Simulation summary

When tricarbonyl(cycloheptatriene)molybdenum adsorbed on a full inhibitor layer of butylphosphonic acid (bound by BuPO3H2 + OH* → PC4H10O3* + H2O; 3.4 per nm²) on amorphous SiO2 with 4.1 OH per nm² (1.45 nm² cell, gas at 10 Pa) is calculated with transition-state theory on rev-vdW-DF2//r2SCAN+rVV10 (remark: not checked against measurements; one patch of a glass that a learned potential made; the slab has a lower form; with estimated vibrations), the log10(θ) at adsorption-desorption equilibrium for the intact molecule, 250 °C, reactions ignored is -9.4.
We ran transition-state theory on HSE06-D3(BJ)//r2SCAN+rVV10 on 2,2,6,6-tetramethyl-3,5-heptanedione (enol) adsorbed on a-Si3N4 with 4.3 NH2/nm² and 4.3 NH/nm² (2.33 nm² supercell, gas pressure 10 Pa) (remark: not checked against measurements; one patch of a glass that a learned potential made; the slab has a lower form) and found that its log10(θ) at adsorption-desorption equilibrium for the intact molecule, 250 °C, reactions ignored is -6.4.
When methoxytrimethylsilane adsorbed on amorphous Al2O3 surface with an OH density of 7.2 nm⁻² (1.11 nm² supercell, gas pressure 10 Pa) is calculated with transition-state theory on HSE06-D3(BJ)//r2SCAN+rVV10 (remark: not checked against measurements; one patch of a glass that a learned potential made; the slab has a lower form), the log10(θ) at adsorption-desorption equilibrium for the intact molecule, 250 °C, reactions ignored is -4.6.
We ran transition-state theory on ωB97M-V//r2SCAN+rVV10 on tetrakis(dimethylamido)hafnium adsorbed on a full inhibitor layer of butylphosphonic acid (bound by BuPO3H2 + OH* → PC4H10O3* + H2O; 3.3 per nm²) on amorphous HfO2 surface with an OH density of 6.7 nm⁻² (1.19 nm² supercell, gas pressure 10 Pa) (remark: not checked against measurements; one patch of a glass that a learned potential made; with estimated vibrations) and found that its log10(θ) at adsorption-desorption equilibrium for the intact molecule, 250 °C, reactions ignored is -7.7.
We ran transition-state theory on optB88-vdW//r2SCAN+rVV10 on MoCl5 adsorbed on a full inhibitor layer of 3-hexyne (bound by hexyne → C6H9* + ½ H2; 3.3 per nm²) on bare molybdenum(110) (1.54 nm² supercell, gas pressure 10 Pa) (remark: not checked against measurements; each molecule is taken to wait as the bound ion; the adsorbed precursor is ionized, so this holds only at about one per cell; with estimated vibrations) and found that its log10(θ) at adsorption-desorption equilibrium for the intact molecule, 400 °C, reactions ignored is -2.4.
We ran transition-state theory on optB88-vdW//r2SCAN+rVV10 on TiCl4 adsorbed on bare tungsten(110) (1.13 nm² supercell, gas pressure 10 Pa) (remark: not checked against measurements) and found that its log10(θ) at adsorption-desorption equilibrium for the intact molecule, 250 °C, reactions ignored is 0.0.
We ran transition-state theory on optB88-vdW//r2SCAN+rVV10 on pentakis(dimethylamido)tantalum adsorbed on a full inhibitor layer of butanethiol (bound by BuSH → C4H9S* + ½ H2; 6.1 per nm²), less one molecule per cell, on bare copper(111) (1.48 nm² supercell, gas pressure 10 Pa) (remark: not checked against measurements; with estimated vibrations) and found that its log10(θ) at adsorption-desorption equilibrium for the intact molecule, 250 °C, reactions ignored is -8.9.
We ran transition-state theory on ωB97M-V//r2SCAN+rVV10 on tricarbonyl(trimethylenemethane)ruthenium adsorbed on a full inhibitor layer of aniline (bound by aniline + OH* → C6H6N* + H2O; 3.9 per nm²), less one molecule per cell, on amorphous Ta2O5 with 4.7 OH per nm² (1.27 nm² cell, gas at 10 Pa) (remark: not checked against measurements; one patch of a glass that a learned potential made; the slab has a lower form; with estimated vibrations) and found that its log10(θ) at adsorption-desorption equilibrium for the intact molecule, 250 °C, reactions ignored is -7.5.
We ran transition-state theory on optB88-vdW//r2SCAN+rVV10 on tetrakis(dimethylamido)molybdenum adsorbed on bare Ru(0001) (1.01 nm² cell, gas at 10 Pa) (remark: not checked against measurements; crowded by its periodic images) and found that its log10(θ) at adsorption-desorption equilibrium for the intact molecule, 250 °C, reactions ignored is 0.0.
We ran transition-state theory on optB88-vdW//r2SCAN+rVV10 on H2 adsorbed on TiN(111), with a full layer of F in the places of the next N (0.93 nm² cell, gas at 10 Pa) (remark: not checked against measurements) and found that its log10(θ) at adsorption-desorption equilibrium for the intact molecule, 250 °C, reactions ignored is -6.4.
When bis(ethylcyclopentadienyl)ruthenium adsorbed on amorphous InGaZnO4 surface with an OH density of 6.9 nm⁻² (1.16 nm² supercell, gas pressure 10 Pa) is calculated with transition-state theory on optB88-vdW//r2SCAN+rVV10 (remark: not checked against measurements; crowded by its periodic images; one patch of a glass that a learned potential made; the slab has a lower form), the log10(θ) at adsorption-desorption equilibrium for the intact molecule, 250 °C, reactions ignored is -1.3.
We ran transition-state theory on rev-vdW-DF2//r2SCAN+rVV10 on SnCl4 adsorbed on silicon (100) surface, 2×1 dimer reconstruction, with one hydrogen atom on each dimer atom (1.18 nm² supercell, gas pressure 10 Pa) (remark: not checked against measurements) and found that its log10(θ) at adsorption-desorption equilibrium for the intact molecule, 250 °C, reactions ignored is -9.5.